Computed values

We ran HSE on the calcium–oxygen complex (Ca_Al–O_N) in aluminum nitride (charge +1, spin 1/2, about C1 symmetry, nucleus: Al with 4 N at 1.86 to 1.91 Å, 1.91 Å from the atom with the most spin) (remark: the isotropic part lacks core polarization) and found that its principal ²⁷Al hyperfine value (smallest in size) is -26.3 MHz, its principal ²⁷Al hyperfine value (middle in size) is -28.6 MHz and its principal ²⁷Al hyperfine value (largest in size) is -29.4 MHz.
When a surface O atom (bonded to Hf, and to N of the adsorbate; 0.4 Å above the adsorbate-free surface's top heavy atom; one of 2 alike) beside reacted NF3 (split into N (on O) and 3 × F (on Hf)) on bare monoclinic HfO2(001) (coverage 0.95 per nm²) is calculated with r2SCAN on r2SCAN+rVV10 geometries (remark: the surface is metastable, as it has a lower form; other products may be lower), the Bader charge of O (ground state) is -0.76 e and the range of the initial-state O 1s shifts over the like atoms (highest less lowest) is 0.33 eV.
We ran r²SCAN on an In atom (bonded to 5 O; 3.42 Å from the defect) at two interstitial H from a split H2 (charge 0; as one H on metal and a hydroxyl; the metals nearest to either H are Zn at 1.7 Å, Zn at 2.0 Å, In at 2.5 Å, In at 2.6 Å and In at 2.6 Å) in non-crystalline In–Ga–Zn oxide with [In]:[Ga]:[Zn] = 5:1:3 (remark: not checked against measurements; a learned potential made the glass; with the core hole its sign may differ) and found that its initial-state In 1s binding-energy shift (relative to its element's mean in the defect-free film) is -0.03 eV and its initial-state In 1s binding-energy shift (relative to the same atom without the defect) is -0.04 eV.
When vacancy-compensated C-doped HfO2 (monoclinic, P21/c) with 1.56% C on anion sites and 1.56% vacancies on O sites (supercell of Hf32CO62, σij = 0 for all components) is calculated with HSE (remark: not checked against measurements), the mean optical permittivity is 4.36.
We ran transition-state theory on PBEsol with r2SCAN+rVV10's prefactor on a single Na adatom on bare Si(100), with buckled dimers (p(2×2)) (remark: the same calculation in r2SCAN+rVV10 missed its lab check on barriers; probably depends on the cell's size; the prefactor is assumed, and may be tenfold off) and found that its rate per path of hopping in the easiest direction (25 °C) is 2.2e+08 s⁻¹, its rate per path of hopping in the easiest direction (100 °C) is 1.2e+09 s⁻¹, its rate per path of hopping in the easiest direction (250 °C) is 9e+09 s⁻¹ and its rate per path of hopping in the easiest direction (400 °C) is 2.7e+10 s⁻¹.
When gaseous Fe(CO)3(PF3) (name: tricarbonyl(trifluorophosphine)iron) is calculated with ωB97X-D3(BJ) (remark: a ground state's spin is unsure), the largest C-Fe-P angle is 99 degrees.
When the reaction O-H* + InMe3 → O-InMe2* + CH4 (first ligand exchange) on GaAs(110) surface with every top-layer Ga capped by one OH and every top-layer As capped by one H (A = 1.35 nm² per surface cell) is calculated with rev-vdW-DF2//r2SCAN+rVV10 (remark: r2SCAN+rVV10 missed its lab check on barriers), the activation barrier (from the adsorbed state) is 0.69 eV, the transition-state energy (relative to the separated reactants) is -0.23 eV and the reverse barrier (from the adsorbed products) is 1.52 eV.
We ran rev-vdW-DF2//r2SCAN+rVV10 on the ligand transfer F* + TiCl4 → Cl* + TiFCl3, which hands Cl to a top Y atom (originally bonded to 8 F) on YF3(010) surface (surface area of 1.66 nm² per cell) (remark: r2SCAN+rVV10 missed its lab check on barriers; a higher saddle may lie on the way; a lower path may exist; the saddle may be that of another motion) and found that its activation barrier (from the adsorbed state) is 0.54 eV, its transition-state energy (relative to the separated reactants) is -0.19 eV and its reverse barrier (from the adsorbed products) is 0.62 eV.
We ran r²SCAN on a Zn atom (bonded to 4 O; 3.46 Å from the defect) at an O vacancy (charge 0; the missing O was bonded to 1 Ga and 2 Zn; nearest metals Zn at 1.3 Å, Ga at 1.6 Å, Zn at 2.2 Å, Zn at 3.4 Å and Ga at 3.4 Å) in amorphous oxide of Ga and Zn in the atomic ratio 1:2 (remark: such values missed their lab check; a learned potential made the glass) and found that its quadrupole coupling C_Q of ⁶⁷Zn is 23.1 MHz and its field-gradient asymmetry η is 0.65.
When the SiH2Cl2* → SiH2Cl* + Cl* step on CoSi2(111) with Si termination and 3.4 EtCp per nm² preadsorbed (in-plane cell area 1.49 nm²) is calculated with harmonic transition-state theory on RPBE//rev-vdW-DF2 (remark: the layer has a lower arrangement that the search missed; only an estimate, as no saddle converged), the log10 of the reaction probability per collision from the gas (300 °C, if the layer doesn't block it) is -28.1.
When SiH3Cl* → SiH3* + Cl* on Si-terminated IrSi(011) (b < a < c) with 7.6 Si nm⁻² preadsorbed (in-plane cell area 1.57 nm²) is calculated with harmonic transition-state theory on RPBE//rev-vdW-DF2 (remark: the reactant is unbound in this method, so this means little), the log10 of the forward rate constant in s⁻¹ (200 °C) is 4.6, the log10 of the forward rate constant in s⁻¹ (300 °C) is 5.9 and the log10 of the forward rate constant in s⁻¹ (400 °C) is 6.8.
When aluminum-site cerium (Ce_Al) in magnesium aluminum oxide spinel is calculated with DD-RSH-CAM (remark: not checked against measurements), the emission width at 300 K (hole capture at charge 0) is 0.83 eV.